{"formula": "tetragonal CaLa₄Zn₅", "sg": "P4/mmm", "xc": "DFT (r2SCAN)", "enthalpy of formation [eV per atom]": -0.31}
{"formula": "cubic CaZnSn", "sg": "F4̄3m", "case": "gallium incorporated on the tin sublattice (GaSn), 1 in 8", "xc": "DFT (r2SCAN)", "N(E) within ~0.4 eV of E_F [states/eV per atom]": 0.164}
{"formula": "RuRhAl12", "sg": "Amm2", "case": "neutral N interstitial, 28-atom cell, from the pure elements", "xc": "DFT (r2SCAN)", "remark": "doubtful: it includes the strain energy of another functional's geometry", "formation energy [eV]": -1.79}
{"formula": "D03 Ta₃W(1 1 0) surface", "sg": "Fm3̄m", "case": "9.2 Å film", "xc": "DFT (PBEsol)", "N(E) within ~0.2 eV of E_F [states/eV per atom]": 0.996}
{"formula": "tetragonal Pd₄CuAl₃", "sg": "P4/mmm", "xc": "DFT (r2SCAN)", "enthalpy of formation [eV per atom]": -0.76}
{"formula": "tetragonal RuCoCu₂", "sg": "P4/mmm", "case": "platinum incorporated on the cobalt sublattice (PtCo), 1 in 9", "xc": "DFT (PBEsol)", "ΔE_sub [eV]": -0.69}
{"formula": "tetragonal MgAc₂O₄(1 0 0) surface", "sg": "I4/mmm", "case": "3.9 Å film", "xc": "SOGGA", "electron affinity (EA) [eV]": 1.52}
{"formula": "CdGa5Al5O16", "sg": "Cm", "case": "neutral O vacancy (site 4 of 12), 27-atom cell", "xc": "DFT (r2SCAN)", "theoretical largest E_g near the Fermi energy [eV]": 1.870, "theoretical HOMO-LUMO gap [eV]": 1.870}